Formula  Space group  Case  Theory  Remark  Result
Na₂BePbP₂  P3m1  -  r²SCAN  -  elastic constant C13 11.03 GPa; elastic constant C33 52.11 GPa; elastic constant C44 5.04 GPa; Poisson's ratio (Hill average) 0.293
NaIn₄I₅  R3̄m  (0001) plane strained biaxially by +3.6%  r²SCAN  -  volume 41.7 Å³/atom
NbRh2  P63/mmc  on the lattice of NbCo2  r²SCAN  -  density of states within about 0.4 eV of the Fermi level 1.005 states/eV per atom
ZrTa₂W₈  C2/m  -  r²SCAN  -  volume 16.6 Å³/atom
Mn₃MoO₆  R3̄  -  r²SCAN  doubtful: the gap is so narrow that the bands may be inverted  mean electron mass 0.77 m_e
C₂H₈IN  C2/m  3 GPa  HSE06+D3(BJ)  -  lowest optical phonon at the zone centre (negative if imaginary) 40.67 cm⁻¹
C₈H₆Se₂  P2₁/c  -  r²SCAN+D3(BJ)  -  lowest optical phonon at the zone centre (negative if imaginary) 33.59 cm⁻¹
Pt₂GeSn  Fdd2  -  r²SCAN  -  density of states within about 0.4 eV of the Fermi level 0.379 states/eV per atom; energy relative to the Pmmn order 11.32 meV/atom
Pd₁₂AuSn₃  P4/mmm  -  r²SCAN+rVV10  doubtful: it includes the strain energy of another functional's geometry  energy of formation -0.40 eV/atom
PbGe₃  P4̄m2  (110) plane strained biaxially by +0.5%  WC  -  density of states within about 0.2 eV of the Fermi level 0.121 states/eV per atom
Sc3Ni4Zn2  C2/m  -  PBEsol  -  elastic Debye temperature 349.8 K
PbSn₄Se₅  C2/m  (001) plane strained biaxially by -1.2%  PBEsol  -  energy relative to the unstrained cell 2.627 meV/atom; mean in-plane stress, positive in tension -1.298 GPa
Fe₃Rh₂PdNi₆  Pmm2  -  TM  -  density of states within about 0.4 eV of the Fermi level 0.803 states/eV per atom; spin polarisation near the Fermi level -34.52 %; largest spin moment on one atom 2.999 μB
HfZr2Ti2O10  R3m  at 5 GPa  HSE06  -  computed smallest direct gap 3.375 eV
AlScPt₂Ga₂  P3̄m1  same cell size and shape as MgScPt₂Ga₂  HSE06  -  density of states within about 0.2 eV of the Fermi level 0.317 states/eV per atom
SO2  Aea2  +1.6% uniaxial strain along [100], other dimensions held  LDA  -  computed smallest direct gap 3.474 eV
MgHg₅S₃Te₃  P3m1  -  r²SCAN  -  shear modulus (Hill average) 12.02 GPa; Young's modulus (Hill average) 33.18 GPa; elastic constant C11 62.44 GPa; elastic constant C12 39.92 GPa; elastic constant C13 32.75 GPa; elastic constant C33 80.66 GPa
Fe₃CoMnNi  P4mm  -  PBEsol  -  net moment 1.79 μB/atom
As₂S₇  P1̄  same cell size and shape as P₂S₇  HSE06+D3(BJ)  -  computed smallest direct gap 2.115 eV
Ag₉InSn₂  P6̄m2  (0001) plane strained biaxially by -1.5%  r²SCAN  -  lattice constant a 3.025 Å; lattice constant c 28.66 Å; density 9.670 g/cm³; mean distance to the nearest neighbour 2.908 Å; shortest distance from Sn to its first shell of neighbours 3.025 Å; longest distance from Sn to its first shell of neighbours 3.078 Å
SrPbCl₆  R3̄  -  r²SCAN  -  density 3.383 g/cm³; mean distance to the nearest neighbour 2.607 Å; lattice constant a 10.72 Å; lattice constant c 7.512 Å; mean distance from the Cl site to its first shell of neighbours 2.554 Å
Cd₂Mn₂SSe₃  P1  uniaxially strained by -1.2% along [001]  PBEsol  -  mean electron mass 0.21 m_e
In₂AlSe₄  I4̄  -  PBEsol  -  volume 28.2 Å³/atom
Mn₃Fe₃PtCo  P4mm  (001) plane strained biaxially by +1.5%  PBEsol  doubtful  volume 11.3 Å³/atom